Computed values

1. sublimation 1/4 Mg4(OiPr)4(Me)4(s) → MgC4H10O(g), crystalline molecular solid, P2/c symmetry, primitive-cell Z = 2: rev-vdW-DF2 (remark: this method missed its lab check on differences between like compounds) ZPE correction to the sublimation energy -5.9 kJ/mol
2. solid Ni(tBu-dad)2, molecular crystal, space group P21/c: rev-vdW-DF2 (remark: this method missed its lab check on differences between like compounds) ZPE correction to the sublimation energy -1.4 kJ/mol